1. Si0.5Ge0.5(100)-(2×1) with one H on each dimer atom, then O added at 13.1 per nm², recoil ejection of H from the surface, hydrogen at the very top of the slab, attached through 1 H–O bond, recoiling perpendicularly outward, 0 K, 1.22 nm² cell: r²SCAN molecular dynamics (remark: not checked against measurements; from the kinematics of one elastic head-on hit from behind, so not a sputtering threshold) minimum incident He ion energy to reach the recoil threshold 10.3 eV, minimum incident Ne ion energy to reach the recoil threshold 36.7 eV, minimum incident Ar ion energy to reach the recoil threshold 69.2 eV, minimum incident Kr ion energy to reach the recoil threshold 141 eV, minimum incident Xe ion energy to reach the recoil threshold 220 eV, critical electron-beam energy for recoil ejection 3.05 keV
2. an extra Rh atom in amorphous LaAlO3, charge +3, mean over cells' lowest sites: r²SCAN (remark: a learned potential made the glass) Rh Bader charge 1.24 e, net spin magnetization 1 μ_B
3. dissociation of adsorbed SiI3 into adsorbed SiI2 and I on Co/Si-terminated CoSi(100) with 7.7 preadsorbed O atoms per nm², simulation cell of 1.17 nm² in the surface plane: harmonic transition-state theory on rev-vdW-DF2 (remark: this method missed its lab check on clean surfaces' barriers; the surface itself rearranges; the layer rearranges into a lower form than its reference; the layer has a lower arrangement that the search missed; the saddle has no imaginary mode on a rigid slab; counts from the reactant's rearranged layer) log10 of the rate constant of the forward reaction in s⁻¹ at 200 °C 9.0, log10 of the rate constant of the forward reaction in s⁻¹ at 300 °C 9.6, log10 of the rate constant of the forward reaction in s⁻¹ at 400 °C 10.1
4. the reaction CH3C(O)2CHC(CH2)O* + O* → CH3C(O)2CHC(CH)O* + OH* on Rh(100): harmonic transition-state theory on optB88-vdW//rev-vdW-DF2 (remark: the same calculation in rev-vdW-DF2 missed its lab check on barriers) log10(kf/s⁻¹) at 200 °C, per site at unit coverages -0.9, log10(kf/s⁻¹) at 300 °C, per site at unit coverages 1.5, log10(kf/s⁻¹) at 400 °C, per site at unit coverages 3.2, lg(k_rev/s⁻¹) at 300 °C, site-normalised, unit coverages 3.9
5. intact Si-O bond near the interface of nitrogen-treated SiO2 on Si(001), 0.9 Å into the amorphous SiO2 from interface 1, total charge 0, reaction: among the atoms of Si-O + H2O, a step that breaks O-H and forms Si-O and O-H: r²SCAN + transition-state theory with a kT/h prefactor (remark: one path at one site in one model; a more direct path may be much lower; a higher saddle may be missing; the reactants have a lower arrangement; not checked against measurements) lg(kf/s⁻¹), ZPE-corrected, at 125 °C -12.2, lg(kf/s⁻¹), ZPE-corrected, at 400 °C -1.7
6. c-boron nitride, B-on-N antisite (B_N), charge -1, spin 1/2, about C3v symmetry, nucleus: B with 3 N at 1.55 Å and 1 B at 1.73 Å, 1.73 Å from the atom with the most spin: r²SCAN on HSE06 geometries boron-11 quadrupole coupling constant (QCC) 0.00 MHz, net unpaired spin inside the atomic Voronoi polyhedron 0.314 electrons
7. Al on Ga's site with added F near the interface of amorphous HfO2 on amorphous InGaZnO4, 2.9 Å into the amorphous InGaZnO4 from interface 1: HISS (remark: one site in one model; its depth differs with its charge; not checked against measurements) binding energy of F relative to a free F atom (positive if bound), Fermi level at the CBM of amorphous InGaZnO4 4.23 eV
8. Ge-doped ZnO (P63mc, 2.08% of Zn sites substituted, 8.8×10²⁰ cm⁻³), periodically repeated neutral impurity with 3m point symmetry, at the pure host's r2SCAN lattice constants, SOC not included: r²SCAN (remark: the same calculation in HSE06 missed its lab check) computed change in the gap between the host-like VBM and CBM on doping -0.131 eV
9. clean (0001) facet of hexagonal La2O3, band of the La-O stretch of O bonded to La and Mo (mixed with the Mo-O stretch of O bonded to three La and Mo; the higher in wavenumber of 2 such; one mode per cell) at the reacting site after the step MoO2Cl2 → MoO2Cl* + Cl*, lateral cell size 1.2 nm²: r²SCAN+rVV10 (remark: the product may have lower forms) mean length of the bonds involved in the stretch 2.431 Å, longitudinal interatomic force constant (Cartesian IFC) of the bond 3.0 eV/Å², portion of the band attributable to the stated motion 54 %
10. wurtzite gallium(III) nitride [P63mc], interstitial Au atom (Au_i), charge 0, spin 1/2, about C1 symmetry, nucleus: Ga with 4 N at 1.93 to 1.95 Å, 4.92 Å from the atom with the most spin: PBEsol on HSE06 geometries ⁶⁹Ga nuclear quadrupole coupling eQV_zz/h 2.46 MHz, net unpaired spin inside the atomic Voronoi polyhedron 0.011 electrons
11. α-cristobalite SiO2(101) with 4.9 single silanols per nm², band of the symmetric Ir-C stretch of CH bonded to two C and Ir (one mode per cell) at the reacting site after the step O-H* + Ir(MeCp)(chd) → O-Ir(chd)* + MeCpH (chd = 1,3-cyclohexadiene), 1.6 nm² cell: PBEsol (remark: not checked against measurements; the product may have lower forms) IR band intensity per simulation cell (electric field along the surface normal) 2.0 km/mol
12. Re-doped 2H-MoS2 (P63/mmc) with 2% of Mo sites substituted (3.7×10²⁰ cm⁻³), bulk layered compound, periodically repeated neutral dopant, undoped r2SCAN+rVV10 lattice parameters, site symmetry -6m2: r²SCAN+rVV10 (remark: not checked against measurements) average bond length around Re 2.386 Å, off-centre displacement of rhenium 0.00 Å, average first-nearest-neighbor (1NN) distance at the host site prior to substitution 2.405 Å
13. an O vacancy near the interface of HfO2/SiO2 on Si0.75Ge0.25(001) strained to Si, 2.6 Å into the amorphous SiO2 from interface 1, the upper (001) face of Si0.75Ge0.25 against SiO2, total charge 0, reaction: among the atoms of Si-Si + HF, a step that breaks F-H and forms Hf-O, O-Hf, Si-H and Si-F: RPBE (remark: one path at one site in one model; a more direct path may be much lower; the reactants have a lower arrangement; not checked against measurements) activation energy of the forward reaction 0.65 eV
14. Al(C2H5)2I on the Al-terminated (110) surface of Al3Ti: rev-vdW-DF2 (remark: this method missed its lab check on binding energies; some starts fell apart, so it may be short-lived) ΔG_ads (harmonic approximation, 200 °C, 10 Pa) -0.02 eV, ΔG_ads (harmonic approximation, 300 °C, 10 Pa) 0.26 eV
15. a-Hf2Si2O5N2, reaction Si-O + HBr → Si-Br + H-O of one molecule with one Si-O bond, one representative site, d(Si–O) = 1.67 Å, ∠Si–O–Si = 129°, attacked Si bound to 2 O + 2 N, leaving O to 2 Si: PBE0-D3(BJ) on r²SCAN+rVV10 geometries (remark: a learned potential made the glass) computed band gap Eg at Γ of the pristine host (no molecule present) 4.85 eV, computed band gap Eg of the simulation cell (Γ point, pre-reactive complex) 4.84 eV, computed product-state energy gap of the cell at the Gamma point 4.78 eV
16. the reactant complex of the gas-phase ligand exchange ScH2Br + AlH3 → ScH3 + AlH2Br, singlet: r²SCAN-D4//ωB97X-D3(BJ) (remark: not checked against measurements) enthalpy relative to the separated reactants at 298 K -195.7 kJ mol⁻¹
17. 2H-WS2 (P63/mmc) with 6.25% of the S atoms replaced by Te (2.3×10²¹ cm⁻³), bulk layered host at its undoped r2SCAN+rVV10 lattice constants, regularly spaced neutral dopants, without spin-orbit effects: LAK on r²SCAN+rVV10 geometries (remark: not checked against measurements) valence-band shift ΔEv relative to the undoped crystal, aligned at the host cores 0.053 eV, Bloch character retained by the valence band edge 96 %, percentage contribution of tellurium to the valence band maximum (VBM) 1.4 %, ΔEC on doping (host-core aligned) -0.053 eV, spectral weight PKm(k) of the conduction band edge state 94 %, atom-projected weight of Te at the conduction band edge EC 4.2 %
18. GaAs(111)B-2×2 free of foreign adsorbates, reaction H2S(g) → SH* + H* (dissociative adsorption) at two atoms of one trimer (bare As and bare As), 1.66 nm² slab cell: r²SCAN+rVV10 (remark: this method missed its lab check on barriers; other bonds change too) reverse barrier height Eb,rev 0.20 eV
19. H-free amorphous silicon oxycarbide with 9 at.% C (Si42C10O64 model), reaction Si-O + CH3OH → Si-OCH3 + H-O of one molecule with one Si-O bond, once the molecule has reacted with one 1.67 Å bond between the attacked Si (bonded to 4 O) and the leaving O (bonded to 2 Si, bond angle 133°), selected for its low transition state: r²SCAN+rVV10 (remark: the glass is a bond-switching model) partial charge of the attacked silicon from Bader analysis 3.26 e, net Bader charge on the departing O -1.48 e, QTAIM charge of the molecule's O atom -1.40 e, transferred-H Bader charge 0.68 e
20. unmodified tantalum (110), ordered monolayer of the phosphonic acid C12H24F3O3P (R-PO(OH)2 → RPO3H* + ½ H2, R = 12,12,12-trifluorododecyl), 4.35 molecules/nm², 1 per cell: BEEF-vdW on rev-vdW-DF2 geometries (remark: this kind of calculation missed its lab check; such changes were mostly too negative) ΔΦ -0.62 eV
21. clean Ge(001)-(2×1) surface, reaction PH2C(CH3)3(g) → PHC(CH3)3* + H* (dissociative adsorption) at the two atoms of one dimer (bare Ge and bare Ge), 2.56 nm² slab cell: r²SCAN+rVV10 (remark: this method missed its lab check on barriers) activation barrier from the adsorbed state 0.89 eV, ETS − E(separated reactants) -0.66 eV, reverse barrier height Eb,rev 1.09 eV
22. gaseous Al(EtCp), name: (ethylcyclopentadienyl)aluminium: G0W0@ωB97X-D3(BJ)//ωB97X-D3(BJ) binding energy of occupied level 1 counted down from the HOMO, degenerate levels counted once 7.9 eV
23. reaction Ir(EtCp)(cod)* + O* → Ir(EtCp)* + cyclo[CH(O)CH2CH2CHCHCH2CH2CH]* on Ir(111) precovered with 5.0 O per nm², 1.61 nm² cell, cod: 1,5-cyclooctadiene: r²SCAN+rVV10//rev-vdW-DF2 (remark: the same calculation in rev-vdW-DF2 missed its lab check on clean surfaces' barriers; the clean surface's value is doubtful; DFT didn't follow the whole path; the clean surface's cell may differ in width; it binds differently on the clean surface) change in transition-state energy from the clean surface, with both energies relative to the gas 2.22 eV
24. substitutional F replacing O at the monoclinic HfO2 (100) twin boundary, most stable site, charge +1, one solute atom per 1.10 nm²: r²SCAN (remark: no finite-size charge correction) minimum F-Hf distance from the solute 2.15 Å, minimum F-O distance from the solute 2.47 Å, Bader charge of the F solute -0.81 e, Voronoi volume of the F solute 13.4 Å³
25. cubic yttrium(III) oxide [Ia-3], Ge substituting for Y (Ge_Y), charge 0, spin 1/2, on the Y site with 6 O at a mean 2.28 Å, about C3 symmetry, nucleus: Y with 6 O at 2.18 to 2.36 Å, 4.22 Å from the atom with the most spin, mean of 3 alike: DD-PBE0 on HSE06 geometries (remark: this charge is never the stable one; the isotropic part lacks core polarization) A_iso(⁸⁹Y) -0.33 MHz, axial component b of the ⁸⁹Y hyperfine tensor (where A∥ = a + 2b) -0.09 MHz
26. hydroxylated α-Al2O3(0001), with 15.3 bridging OH per nm², surface O atom (bonded to H and 2 Al, and to Sn of the adsorbate; donating 2 H bonds to O; level with the adsorbate-free surface's top heavy atom) beside intact adsorbed SnCl2, coverage 0.73 per nm²: HSE06 ΔSCF on r²SCAN+rVV10 geometries (remark: its lab check passed, but had no case like this) O 1s binding energy (referenced to the vacuum level of the adsorbate-free surface, calibrated to one measured line) 536.05 eV, O 1s binding energy shift relative to the substrate peak 1.89 eV
27. reaction SiH3CH3* → CH3* + SiH3* on Si-terminated NiSi2(111) whose surface already holds 5.2 CH2CHCH2 per nm², simulation cell of 1.15 nm² in the surface plane: harmonic transition-state theory on rev-vdW-DF2 (remark: this method missed its lab check on clean surfaces' barriers; the surface itself rearranges; the layer has a lower arrangement that the search missed; the barrier may be too high, as the path starts above the reactants' lowest state; the layer rearranges into a higher form than its reference, and a lower one may exist; the search may have missed a lower arrangement of the layer) log10 of the rate constant of the forward reaction in s⁻¹ at 200 °C -24.8, log10 of the rate constant of the forward reaction in s⁻¹ at 300 °C -18.7, log10 of the rate constant of the forward reaction in s⁻¹ at 400 °C -14.4, lg(k_rev/s⁻¹) at 300 °C, site-normalised, unit coverages -15.1
28. monoclinic zirconium oxide, Cu substituting for Zr (Cu_Zr), overall spin moment 0 μB when the defect charge is -1, 1 μB when it is -2: r²SCAN (remark: the spin is unsure; such barriers missed their lab check, and real ones can be far lower) classical electron capture barrier at charge -1 from the configuration coordinate diagram 1.03 eV, nonradiative electron capture barrier in the Marcus approximation, charge state -1 before capture 1.10 eV
29. interstitial H in amorphous In2O3 (in cells of 150 atoms), 150-atom supercell, sample 1: DD-PBE0 + transition-state theory with r²SCAN prefactors (remark: a learned potential made the glass; the activation energy is too high, to judge by measurements on In-Ga-Zn oxides) log10 of the defect diffusion coefficient in cm²/s for charge state +1 at 100 °C -17.7, log10 of the defect diffusion coefficient in cm²/s for charge state +1 at 200 °C -14.2, log10 of the defect diffusion coefficient in cm²/s for charge state +1 at 300 °C -12.0, log10 of the defect diffusion coefficient in cm²/s for charge state +1 at 400 °C -10.4
30. polar orthorhombic HfO2 (space group Pca2_1) with 6.25% of the cations replaced by Y and 6.25% by Ta, (001) film, -2% biaxial strain, Hf28Y2Ta2O64 SQS cell, homogeneous polarization switching with polar and spacer layers interchanged: PBEsol (remark: not checked against measurements) energy barrier for polarization reversal 69.8 meV per formula unit, relative energy of the reversed state (initial state = 0, dopants not redistributed) -1.7 meV per formula unit, switched charge density along c divided by two (Ps) 59.8 μC/cm²
31. substitutional Ta at a site 2.3 Å below the Ru(10-11) surface: rev-vdW-DF2 vertical position of Ta above the clean surface's outermost atoms -2.23 Å, off-center displacement of Ta 0.05 Å, Ta–Ru nearest-neighbour distance 2.56 Å, Bader charge of the tantalum atom 1.28 e, largest shift in a host atom's position 0.08 Å
32. reaction Hf(NH2)Cp2* → HfCp2* + NH2* on Hf/N-terminated HfN(100): harmonic transition-state theory on RPBE//rev-vdW-DF2 log10 of the rate constant of the forward reaction in s⁻¹ at 200 °C 2.4, log10 of the rate constant of the forward reaction in s⁻¹ at 300 °C 4.3, log10 of the rate constant of the forward reaction in s⁻¹ at 400 °C 5.6, lg(k_rev/s⁻¹) at 300 °C, site-normalised, unit coverages 7.6